Crystal; Functional; Shortest film–substrate distance [Å]; Interfacial dipole [eV]
B2 YAg (100)/tetragonal ZnP2 (001); r²SCAN+rVV10; 2.81; -0.345
tetragonal YSi2 (001)/tetragonal LaCuOSe (101), lattice match 3; r²SCAN+rVV10; 2.14; 0.434
cubic AuZn (100)/cubic SrO (100); r²SCAN+rVV10; 2.06; 3.45
rutile IrO2 (110)/post-perovskite CaPtO3 (011); r²SCAN+rVV10; 2.04; -0.230
bcc Nb (110)/tetragonal Ga2AsP (100) [zincblende (110)]; r²SCAN+rVV10; 2.52; 0.310
fcc Ag (111)/orthorhombic Sc2S3 (001); r²SCAN+rVV10; 2.55; 0.257
hexagonal Re (10-10)/pyrite-type PtAs2 (100); r²SCAN+rVV10; 2.47; -0.343
hexagonal Cr2AlC (10-10)/rhombohedral NaScO2 (0001); r²SCAN+rVV10; 1.81; 3.54